First-principles data

| formula | system | functional | remark | enthalpy relative to the P6/mmm structure [meV/atom] |
|---|---|---|---|---|
| fcc titanium | 2 GPa | AM05 | doubtful: it includes the strain energy of another functional's geometry | 73.61 |